Calculated properties

r2SCAN ΔSCF on HSE06 geometries gives an added Si atom (bonded to 1 O at 1.70 Å and 1 As at 2.50 Å with an angle of 103°; 0.2 Å into the In0.5Ga0.5As from the interface) at a Ga dangling bond (backed by two As and one O) with Si in place of the Ga (charge 0; 0.2 Å into the In0.5Ga0.5As from the interface) in a stack of Al2O3 on cation-terminated In0.5Ga0.5As(001) (remark: atoms' shifts narrowly missed their lab check; one small model of the interface; the alloy is an ordered stand-in) a silicon 2p core-electron binding energy (ref. In0.5Ga0.5As VBM, single-line experimental calibration) of 100.29 eV.